Simulation summary

PBEsol gives In4SbBi3 [Amm2] (+0.8% uniaxial strain along [010]) a longest Sb bond length in the first coordination shell of 3.049 Å and a mean ε_trans of -0.355 %.
MACE-MPA-0 (machine-learned potential) gives In2ZnSiO6 [P-6m2, hexagonal] a bulk elastic modulus of 85 GPa.
PBE predicts that NbBi2NaO6 [P4mm, tetragonal] has an E_form of -1.72 eV atom⁻¹.
PET-OMat-S (machine-learned potential) predicts that TiVO4 [I-4m2] has an energy relative to the P21/c phase of 7.59 meV atom⁻¹.
PBEsol gives Hf2LaKO6 [I-42m, tetragonal] (ε_[001] = -1.5%, uniaxial) (remark: without LO-TO splitting) a highest optical phonon frequency at Γ of 821 cm^-1.
PBEsol predicts that In2Sc3Sr3C2 [P-4m2, tetragonal] has a near-Fermi-level density of states (DOS, window half-width ≈ 0.2 eV) of 0.964 states/eV per atom.
LDA predicts that BN [P-6m2, hexagonal] (biaxial ε∥ = -3%, (0001) plane) has a me* of 0.77 m_0.
PET-OMat-S+D3(BJ) (machine-learned potential) gives In2Sb2S3Te3 [Cm, monoclinic] an E_form of -0.33 eV atom⁻¹.
PBEsol gives TlAgSe [Pnma, orthorhombic] a calculated direct gap Eg,dir of 0.500 eV.
LDA+U predicts that VMoP2I2 [P-6m2, hexagonal] has a near-Fermi-level density of states (DOS, window half-width ≈ 0.2 eV) of 0.713 states/eV per atom, a spin polarization near the Fermi level of 88.20 % and a maximum local spin moment of 1.344 μ_B.
LDA predicts that K2ClI [R-3m, rhombohedral] (remark: without LO-TO splitting) has a highest optical phonon frequency at Γ of 151 cm^-1.
r²SCAN predicts that Sb2Hf2O7 [Fd-3m] has a volume per atom of 13.3 Å³ per atom.
rev-vdW-DF2 predicts that 1T-phase WSe2 has a mass per unit volume of 9.210 g cm⁻³, a mean nearest-neighbour distance of 2.563 Å, a lattice parameter a of 3.292 Å, a unit cell dimension c of 6.565 Å and a shortest interatomic distance involving W of 2.563 Å. In experiments on WSe2 (hexagonal, P63/mmc), the density is 9 g/cm³.
PBE gives Pb4MgSnTe6 [P-3m1] a volume per atom of 33.5 Å³ per atom.
PET-OMAD-S (machine-learned potential) predicts that ZnNa6Ge2 [C2/m, monoclinic] has a lowest Γ-point phonon frequency excluding acoustic modes (imaginary reported as negative) of 49.87 cm^-1.
WC gives Fe3Co4PtPd4 [Pmm2] a near-Fermi-level density of states (DOS, window half-width ≈ 0.4 eV) of 0.838 states/eV per atom, a spin polarization near the Fermi level of -52.00 % and a maximum local spin moment of 2.989 μ_B.